First-principles data

When the band of the antisymmetric N-C stretch of CH3 bonded to N (the higher in wavenumber of 2 such; one mode per cell) at the reacting site after the step SiMe2(NMe2)2 → SiMe2(NMe2)* + NMe2* on adsorbate-free α-Al2O3(0001) (lateral cell size 1.4 nm²) is calculated with PBEsol (remark: not checked against measurements; other bonds also changed, which the equation doesn't show; the product may have lower forms), the infrared intensity per cell for polarization perpendicular to the surface is 0.1 km/mol.

We ran HSE06 on a copper substitutional on boron in cubic BAs (F-43m) (ground-state configuration in each charge state) (remark: it may have changed its form; not checked against measurements) and found that its ε(-1/-2) − E_VBM for the lowest-energy orientation under [110] uniaxial stress at -1% strain is 0.999 eV.

When the gas-phase ligand exchange Ir(Me-amd)(CO)2 + Si2H6 → IrH(CO)2 + CH3NC(CH3)N(CH3)SiH2SiH3 (Me-amd: N,N'-dimethylacetamidinate) is calculated with PW6B95-D3(BJ)//ωB97X-D3(BJ) (remark: not checked against measurements), the enthalpy of the singlet transition state for step 2 of 2 relative to the separated reactants at 298 K is 45.9 kJ mol⁻¹.

We ran RPBE on cubic molybdenum silicide (Mo3Si) (Pm-3n) (Cr3Si structure, sheared on the (001) plane in the [010] direction, all other stresses zero) (remark: the same calculation in r2SCAN missed its lab check; in r2SCAN an instability sets in before the peak) and found that its theoretical strength in shear τth (first local maximum of the Cauchy stress) is 21.5 GPa.

When a nearest-neighbor Mg_Ga–B_Ga pair in zinc-blende GaAs (charge -1, Cs symmetry, local vibrational mode: the 3rd highest of 6) is calculated with r²SCAN, the harmonic frequency is 470 cm-1, the harmonic mode frequency ω (64-site supercell, Brillouin zone sampled at one point) is 461 cm-1 and the ω_harm (defect B: ¹¹B → ¹⁰B) is 491 cm-1.

When Er_Sb in monoclinic BiSbTe3 (P2/m) (ordered alloy) is calculated with r2SCAN+rVV10, the Bader charge on Er for defect charge state q = 0 is 1.75 e.

We ran r2SCAN on HSE06 geometries on Ge on Zr's site next to Ge on Zr's site in monoclinic ZrO2 (P21/c) (charge -1, spin 1/2, about C1 symmetry, nucleus: O with 3 Zr at 2.13 to 2.24 Å and 1 Ge at 2.41 Å, 2.41 Å from the atom with the most spin) (remark: this charge is never the stable one) and found that its ¹⁷O nuclear quadrupole coupling e²Qq/h is -0.93 MHz and its spin-up minus spin-down electron count in the atom's Voronoi cell is 0.086 electrons.

We ran harmonic transition-state theory on RPBE//rev-vdW-DF2 on conversion of adsorbed Ru(CH3CH(CH2)CH3)Cl(CO)3 to adsorbed Ru(CH3C(CH2)CH3)Cl(CO)3 and an adsorbed H atom on Al/Ru-terminated RuAl(110) (remark: a ligand is bound by another atom than usual) and found that its 200 °C forward rate constant, log10(k/s⁻¹) is -3.2, its 300 °C forward rate constant, log10(k/s⁻¹) is -0.5, its 400 °C forward rate constant, log10(k/s⁻¹) is 1.5 and its 300 °C reverse rate constant per site at unit coverages, log10(k/s⁻¹) is -4.4.

We ran r2SCAN+rVV10 on the reaction Ga* + THF(g) → Ga(THF)* at a top Ga atom (originally bonded to 5 F) on GaF3(01-12) at its fivefold site (2.01 nm² cell) (remark: not checked against measurements) and found that its ligand uptake energy (negative = exothermic) is -1.98 eV.

When the aqueous-phase reaction H2O + Si(NH2)3(NHSi(OH)3) → Si(NH2)4 + Si(OH)4 (non-ionized species at 1 mol·L⁻¹ in pure water, solvent not modeled explicitly) is calculated with ωB97M-V/C-PCM//B3LYP-D4 (remark: checked against only a few measurements), the ΔrG(25 °C) is -38.9 kJ mol⁻¹.

When the gas-phase ligand exchange TaHF4 + SiH4 → TaH2F3 + SiH3F is calculated with PW6B95-D3(BJ)//ωB97X-D3(BJ) (remark: not checked against measurements), the enthalpy change from reactants to products at 298 K is 62.3 kJ mol⁻¹.

When Si_C near the SiO2/4H-SiC polar-face interfaces (model 3) (C-terminated (000-1) 4H-SiC/SiO2 interface 2, site 0.5 Å from it on the 4H-SiC side, bonded to 4 Si) is calculated with TASK (remark: one site in one model; includes a wider rearrangement of the stack; not converged with the cell's size; the same calculation in HSE06 missed its lab check), the effective correlation energy U_eff at charge state +1 is 1.54 eV.